Computed values

Crystal  Symmetry  Functional  Resistivity–mean free path product along the worst axis [×10⁻¹⁶ Ω m²]
Hf4CS5  C2/m  r2SCAN  58.4